We ran DD-r²SCAN on a substitutional magnesium impurity at the germanium site (Mg_Ge) in quartz-type germanium(IV) oxide (net spin moment of 4 μB for the +2 charge state and 3 μB for the +1, metastable (not ground-state) structure at +2 and +1) (remark: the same atoms are lower as another defect; such values missed their lab check) and found that its 0 K emission peak width (FWHM) for capture of a CBM electron by the +2 charge state is 0.54 eV.
When an O atom (neighbours Ga at 1.83 Å (which has 4 O), Ga at 1.92 Å (4 O), Ga at 1.96 Å (5 O), Zn at 2.39 Å (5 O); 3.71 Å from the defect) at an O vacancy (charge +2; the missing O was bonded to 3 Ga; nearest metals Ga at 1.9 Å, Ga at 2.6 Å, Ga at 2.8 Å, Ga at 3.0 Å and Ga at 3.0 Å) in amorphous oxide of Ga and Zn in the atomic ratio 5:1 is calculated with r²SCAN with a full core hole (remark: such values missed their lab check; a learned potential made the glass; includes a lasting rearrangement of the glass), the O K-edge absorption onset shift relative to the same atom without the defect is 0.79 eV and the O K-edge NEXAFS centroid shift referenced to the same atom without the defect is 0.10 eV.
We ran a mean-field microkinetic model on RPBE//rev-vdW-DF2 (worse than guessing on published processes) on thermal ALD of ScSi on Sc/Si-terminated ScSi(010) (axes c < a < b) from ScCp3, then Si3H8 (doses: 10 Pa for 2 s then 100 Pa for 10 s, with 5 s purges) (remark: this model missed its lab check; the model has no silicide that is richer in Si; the precursor already loosens a ligand as it lands; the model has no sink for the precursor's carbon, so any that stays limits growth; no growth of ScSi; that may be false, as this functional puts deposition too far uphill) and found that its net Sc GPC at 100 °C is 0.00 atoms/nm².
We ran LAK on r²SCAN geometries on a Ga atom (bonded to 5 O at 1.89 to 2.06 Å) in In-Ga-Zn oxide (amorphous, 2:3:1 metal atomic ratio) (quenched structure 8, no defects) (remark: such values missed their lab check; a learned potential made the glass; the sign means little, as η is near 1) and found that its NQCC C_Q for Ga-71 is -7.1 MHz.
We ran r²SCAN+rVV10 on rev-vdW-DF2 geometries on an ordered monolayer of the thiol C18H38S (R-SH → RS* + ½ H2, R = octadecyl) on pristine (001) surface of β-Mo2N (surface density 5.54 molecules per nm², 1 in each cell) (remark: this kind of calculation missed its lab check; r2SCAN+rVV10's magnetism here may be an artefact; such changes were mostly too negative) and found that its work function difference (coated minus uncoated) is -0.60 eV.
We ran DD-RSH-CAM on a substitutional platinum impurity at the aluminum site (Pt_Al) in Al7BN8 [Cm, No. 8] (ordered alloy, Wyckoff position 4b, coordinated by 4 N at an average distance of 1.90 Å) and found that its PL FWHM (300 K, hole capture, initial charge -1) is 0.65 eV.
We ran PBEsol on the band of the rock of CH3 bonded to C (mixed with the rock of CH2 bonded to C and N; one mode per cell) at the reacting site after the step Si-H* + Hf(NEtMe)4 → Si-Hf(NEtMe)3* + HNEtMe on Si0.5Ge0.5(100)-(2×1), with one H on each dimer atom (1.2 nm² cell) (remark: not checked against measurements; one random arrangement of the alloy; the product may have lower forms; rough, from few k-points) and found that its infrared band strength per cell, summed over the two in-plane axes is 1.5 km/mol.
When an In atom (bonded to 5 O; to 6 O without the defect; 3.98 Å from the defect) at an O vacancy with one H 4.4 Å away (charge +1; as H on metal; the missing O was bonded to 2 Ga and 1 Zn; the metals nearest to the vacant site are Ga at 1.8 Å, Ga at 2.0 Å, Zn at 2.7 Å, Zn at 2.9 Å and Zn at 3.2 Å) in melt-quenched amorphous InGaZnO4 (quench rate 3 K/ps) is calculated with HSE06 on r²SCAN geometries (remark: such values missed their lab check, which had only other elements; a learned potential made the glass), the ¹¹⁵In nuclear quadrupole coupling constant (C_Q) is -437 MHz.
When the band of the O-H stretch of OH bonded to Ru and Si (one mode per cell) at the reacting site before the step O-Ru(C5H5)* + H2O → O-Ru(OH)* + CpH (earlier: RuCp2 binds at O-H and loses Cp as CpH) on hydroxylated α-cristobalite SiO2(101) (single silanols, 4.9 OH/nm²) (lateral cell size 1.6 nm²) is calculated with r²SCAN+rVV10, the mean bond distance of the stretching bonds is 0.963 Å and the Cartesian interatomic force constant along the bond is 48.7 eV/Å².
When gaseous Fe(CO)3(NCMe) (name: (acetonitrile)tricarbonyliron) is calculated with binary-encounter-Bethe (BEB) theory on G0W0 levels//ωB97X-D3(BJ) (remark: not checked against measurements), the maximum of the total ionization cross section σ_ion(E) for electron collisions is 20.8 Å² and the electron energy at the ionization cross section maximum is 90 eV.
When SiCl4* on Co/Si-terminated CoSi(100) precovered with 3.4 CO/nm² (simulation cell of 1.17 nm² in the surface plane) is calculated with rev-vdW-DF2 (remark: this method missed its lab check on clean surfaces), the adsorption energy E_ads (negative = bound) is -0.82 eV and the E_ads − E_ads(clean surface), positive if weaker is -0.19 eV.
When the first transition state in the aqueous oxidation of the Si-Ge bond of Si(GeH3)2(OH)-GeH3 (a cluster model of SiGe) by peracetic acid with HF (3 further explicit waters, etchant at 1 mol/L, its parts already together, multistep oxidation; at this point: Si-O forms and H transfer) is calculated with ωB97M-V/SMD//B3LYP-D4, the WBI of the Si–Ge bond to the leaving group is 0.92, the IAO partial charge of the central Si is 0.72 e, the IAO-derived partial atomic charge on the Ge being displaced is 0.19 e and the Wiberg index for the partially formed Si-O bond is 0.24.
We ran PBEsol on HSE06 geometries on a zirconium–hydrogen defect pair (Zr_Y–H_i) in cubic yttrium sesquioxide (charge -1, spin 1/2, on the Y site with 6 O at a mean 2.28 Å, about C1 symmetry, nucleus: Y with 6 O at 2.25 to 2.36 Å, 3.78 Å from the atom with the most spin) and found that its N↑ − N↓ in the atom's Voronoi cell is 0.068 electrons.
We ran HSE06 on a magnesium–zirconium defect pair (Mg_Al–Zr_Al) in wurtzite aluminium nitride (charge -1, spin 1/2, about Cs symmetry, nucleus: N with 3 Al at 1.86 to 1.87 Å and 1 Zr at 2.25 Å, 2.25 Å from the atom with the most spin) and found that its net p-electron spin within the atom's projector augmented-wave sphere is 0.004 electrons.
When an O atom (neighbours Zn at 1.90 Å (which has 3 O), Zn at 1.91 Å (3 O), Zn at 1.98 Å (5 O), In at 2.23 Å (5 O); 3.08 Å from the defect) at an O vacancy (charge +2; the missing O was bonded to 4 Zn; nearest metals Zn at 2.5 Å, Zn at 2.6 Å, Zn at 2.6 Å, Zn at 2.9 Å and Zn at 3.0 Å) in In-Ga-Zn oxide (amorphous, 5:1:6 metal atomic ratio) is calculated with r²SCAN with a full core hole (remark: such values missed their lab check; a learned potential made the glass), the O K-edge absorption onset shift relative to the same atom without the defect is 0.11 eV and the O K-edge NEXAFS centroid shift referenced to the same atom without the defect is 0.13 eV.
When interstitial oxygen in amorphous gallium zinc oxide (Ga:Zn = 1:1) (where the defect of charge 0 is a peroxide species, first O coordinated to Ga at 1.93 Å and Zn at 2.02 Å, second to Zn at 1.96 and 1.96 Å, E_F at the bottom of the conduction band, with respect to 1/2 O2) is calculated with HSE06 (remark: a learned potential made the glass; not checked against measurements, and a related check on crystals missed; one site in one model; may include the glass's own relaxation), the formation energy of the defect in the 0 charge state is 1.40 eV and the formation energy of the defect in the -2 charge state is -1.45 eV.
When the pre-reaction complex of the gas-phase protolysis W(OH)F5 + H2O → W(OH)2F4 + HF (S = 0) is calculated with ωB97X-D3(BJ), the W–F distance (bond broken in the reaction) is 1.88 Å, the W-F Mayer bond order (bond broken by the reaction) is 0.93, the H–O distance (bond broken in the reaction) is 0.97 Å, the H-O Mayer bond order (bond broken by the reaction) is 0.97, the W-O bond distance (bond that forms during the reaction) is 3.80 Å and the MBO(W–O) for the bond formed during the reaction is 0.03.
We ran PBEsol on the band of the symmetric N-H stretch of weakly hydrogen-bonded NH2 bonded to Si (4 modes per cell) at the reacting site before the step Ru(chd)(CO)3 → Ru(chd)(CO)2* + CO (chd = 1,3-cyclohexadiene) on β-Si3N4(0001) with 6.0 NH2 and 6.0 NH per nm² (1.5 nm² cell) and found that its mean bond distance of the stretching bonds is 1.023 Å.
When the reaction Sn-O + H2O → Sn-OH + H-O of one molecule with one Sn-O bond in amorphous SnO2 (mean over 3 typical bonds) is calculated with PBE0-D3(BJ) on r²SCAN+rVV10 geometries (remark: barely checked against measurements; a learned potential made the glass; probably about 0.2 eV too low, to judge by coupled cluster on molecules; the search is unsure in glasses with a metal; many such bonds gave no path; at some sites the attacked bond doesn't fully break; at some sites it includes a lasting rearrangement of the glass), the relative TS energy ΔE_TS (w.r.t. the gas-phase reactant and guest-free glass) is 1.94 eV.
When the reaction RuO(cymene)* → Ru(cymene)* + O* on Ru(10-15) precovered with 8.9 O per nm² (1.69 nm² cell, cymene: p-cymene) is calculated with rev-vdW-DF2 (remark: this method missed its lab check on clean surfaces' barriers; the layer has a lower arrangement that the search missed; the search may have missed a lower arrangement of the layer; the clean surface was searched harder than the layer; it binds differently on the clean surface; the clean surface's cell may differ in width), the transition-state destabilisation relative to the clean surface, both energies referenced to the gas (positive = less stable) is 1.23 eV.
We ran LC-ωPBE-D3(BJ)/SMD//B3LYP-D4 on the aqueous cleavage of the Si-O bond of SiH2(SiH3)-OH (a cluster model of silicon) by water (helped by H3PO4) (3 further explicit waters, etchant at 1 mol/L, associative path) (remark: this method missed its lab check) and found that its ΔG(separated reactants → reactant complex) at 25 °C is 25.6 kJ mol⁻¹, its relative Gibbs energy of the intermediate adduct (25 °C, separated reactants taken as zero) is 58.9 kJ mol⁻¹, its ΔG(TS2, Si–O cleavage + H transfer) vs. separated reactants at 25 °C is 58.1 kJ mol⁻¹ and its relative free energy of the product complex (PC) at 25 °C, with the sum of the isolated reactants set to zero is 17.8 kJ mol⁻¹.
We ran HSE06 on La on Hf's site next to W on Hf's site in monoclinic HfO2 [P21/c] (charge -1, spin 1, about C1 symmetry, nucleus: Hf with 7 O at 1.98 to 2.35 Å, 3.46 Å from the atom with the most spin) and found that its N↑ − N↓ in the atom's Voronoi cell is 0.012 electrons and its d-orbital spin population in the atom's PAW sphere is 0.012 electrons.
When disorder due to antisite defects in Nb3Al (triniobium aluminide) [Pm-3n, No. 223] (chemical long-range order 0.75 on a scale from 0 for random to 1 for ordered) is calculated with PBEsol, the N(E_F) is 1.0 states/(eV atom) and the energy per atom relative to the perfect crystal is 0.012 eV per atom.
We ran RPBE on Co [P63/mmc] (in hydrostatic tension) and found that its stress under hydrostatic tension at 0.8% mean linear strain is 4.39 GPa, its stress under hydrostatic tension at 2% mean linear strain is 9.96 GPa, its stress under hydrostatic tension at 4% mean linear strain is 17.2 GPa and its stress under hydrostatic tension at 6% mean linear strain is 22.1 GPa.
We ran DD-r²SCAN on a substitutional technetium impurity at the titanium site (Tc_Ti) in rutile (titanium(IV) oxide) (overall spin moment 2 μB when the defect charge is +1, 3 μB when it is 0) (remark: depends on the cell's size; the host also self-traps holes; such values missed their lab check) and found that its vertical emission energy for radiative capture of a hole by the defect in charge state 0 is 0.59 eV and its vertical optical transition energy for hole ionization at q = +1 is 2.38 eV.
We ran HSE06 ΔSCF on r²SCAN geometries on an In atom (with a share of the trapped electrons; neighbours O at 2.02, 2.06, 2.13 and 2.14 Å; nearest metal In at 3.05 Å; 3.73 Å from the defect) at an O vacancy (charge 0; the missing O was bonded to 3 In and 1 Zn; nearest metals In at 1.6 Å, Zn at 1.8 Å, In at 2.0 Å, In at 2.9 Å and In at 3.7 Å) in amorphous oxide of In and Zn in the atomic ratio 2:1 (remark: not checked against measurements; a learned potential made the glass; includes a lasting rearrangement of the glass) and found that its indium 3d core-level binding energy minus its mean value in the film without defects is 0.27 eV.
When Nb on Al's site in GaAl3P4 [P-43m] (an ordered alloy) is calculated with r2SCAN (remark: the spin is unsure), the no. of unpaired e⁻ (charge +2) is 0.0, the no. of unpaired e⁻ (charge +1) is 1, the no. of unpaired e⁻ (charge 0) is 2, the local magnetic moment on the Nb atom in charge state +1, within its PAW sphere is 0.68 μ_B and the local magnetic moment on the Nb atom in charge state 0, within its PAW sphere is 1.29 μ_B.
We ran harmonic transition-state theory on optB88-vdW//rev-vdW-DF2 on Ni(CH2CHCH2)2* → Ni(CH2CHCH2)(CH2CCH2)* + H* over Ni-terminated δ-phase Ni2Si(100) (setting b < a < c) carrying 22.9 Ni atoms nm⁻² (simulation cell of 1.05 nm² in the surface plane) (remark: the same calculation in rev-vdW-DF2 missed its lab check on clean surfaces' barriers; close to its periodic image, so may depend on the cell's size; an adsorbed state may be short-lived; the program warned about an electronic state; only an estimate, as no saddle converged; may be too fast, as any rise to the separated fragments isn't counted) and found that its log10(k_1/s⁻¹), forward step, T = 200 °C is 3.0, its log10(k_1/s⁻¹), forward step, T = 300 °C is 4.7 and its log10(k_1/s⁻¹), forward step, T = 400 °C is 5.9.
When O interstitial near the amorphous HfO2/amorphous Al2O3 interface (inside the amorphous HfO2 film, 4.4 Å off interface 2, +2 state bonded to 1 hafnium and 2 oxygen, -2 state bonded to 3 hafnium) is calculated with TASK (remark: one site in one model; one charge is only metastable; the same calculation in HSE06 missed its lab check), the trap energy E_T − E_V for the +2/+1 transition, with respect to the a-HfO2 valence band is -1.02 eV.
We ran r²SCAN+rVV10 on o-ZrO2 (Pca21) with 6.25 cation % Al filled layer by layer into adjacent cation planes stacked along [001] and compensating vacancies at 1.56% of the O positions (mechanically free Zr30Al2O63 cell, single-domain switching, spacer layers turning polar and polar layers nonpolar) (remark: this method missed its lab check; real films switch at far lower fields) and found that its E_c (intrinsic, max. path slope, forward) is 6.9 MV/cm and its theoretical intrinsic coercivity from the steepest slope of the polarization-reversal path, backward is 3.4 MV/cm.
When a Zn atom (bonded to 4 O; 3.61 Å from the defect) at an O vacancy with one H 2.4 Å away (charge -1; as H on metal; the missing O was bonded to 2 In, 1 Ga and 1 Zn; the metals nearest to the vacant site are In at 1.7 Å, Ga at 1.9 Å, Zn at 2.3 Å, In at 2.6 Å and Zn at 3.4 Å) in In-Ga-Zn oxide (amorphous, 1:3:6 metal atomic ratio) is calculated with r2SCAN (remark: not checked against measurements; a learned potential made the glass; it may ionize in a larger cell; metals trap two of the electrons, and in HSE06 such forms are almost never as stable as charge +1; without the cell's charged background, about 0.2 eV higher per unit of positive charge; with the core hole its sign may differ), the initial-state contribution to the Zn 1s binding energy shift from the average over Zn atoms in the defect-free film is -0.29 eV and the Zn 1s binding energy shift in the initial-state approximation, relative to the same atom without the defect is 0.01 eV.
When an added iridium atom in amorphous silicon oxycarbide with 9% C and no H (q = +1, midgap Fermi level, mean over the most stable site in each supercell) is calculated with r²SCAN+rVV10 on r²SCAN geometries (remark: not checked against measurements; the glass is a bond-switching model), the solution energy relative to bulk Ir is 3.81 eV and the E_sol vs. isolated Ir atom is -3.77 eV.